First-principles data

tetragonal K5Sr2Sb3 in #139; PBE+D4; formation energy -0.5 eV atom⁻¹
NiCu2Li in P4/mmm, Ga substituting for Li, 1 in 8; PBE; average DOS within approximately ±0.4 eV of the Fermi level 0.411 states/eV per atom